Calculated properties

At the DFT (r2SCAN) level, Ca3Al8RhO16 (Cm) (remark: the magnetic order is undecided) shows a highest magnetic moment on any atom of 2.16 Bohr magnetons, a net magnetization of 0.12 T and an E(lowest non-FM order) − E(FM) of 1 meV per magnetic atom.

According to r²SCAN+rVV10, Cd3ZnO4 (Pmn21) has a net magnetic moment μ of 0.00 μB/atom.

According to DFT (r2SCAN), the B_{i} defect in CoGa2Al6 (P-62m) has a B binding energy (one added atom) of -0.38 eV, a relaxation volume of one B interstitial of 6.5 Å3 and a change in total magnetization of the cell upon insertion of one B atom of 0.00 Bohr magnetons.

According to DFT (r2SCAN), Ba3PdCd3 (Imm2) has a V/N of 35.7 Å^3/atom.

At the DFT (r2SCAN) level, interstitial F in Zr7N8 (P-1) shows a F binding energy (one added atom) of 1.78 eV, a relaxation volume of one F interstitial of 7.9 Å3 and a change in total magnetization of the cell upon insertion of one F atom of 0.00 Bohr magnetons.

According to DFT (r2SCAN), Ir3S8 (R-3) has a net magnetic moment μ of 0.00 μB/atom.

According to r²SCAN+rVV10, K2BaSnTe4 (I-42m) has a modulus of rigidity (G) of 6 GPa and a Young's modulus of 16 GPa.

According to G0W0 from r²SCAN (with r²SCAN's spin-orbit coupling added), Sr6Nb2O11 (P1) has a calculated lowest direct G₀W₀ quasiparticle gap including SOC of 5.75 eV and a calculated E_g,dir − E_g (G0W0+SOC) of 0.06 eV.

At the DFT (r2SCAN) level, Cd7P10 (Fdd2) shows a bulk modulus of 62 GPa.

At the r²SCAN+U level, perovskite YVO3 (Pnma) shows a bulk modulus of 198 GPa.

At the DFT (r2SCAN) level, Bi3Ta12WO36 (P1) shows a modulus of rigidity (G) of 72 GPa and a Young's modulus of 173 GPa.

At the DFT (r2SCAN) level, a LaPd2Au(210) slab (P4/mmm) shows a work function of 3.23 eV.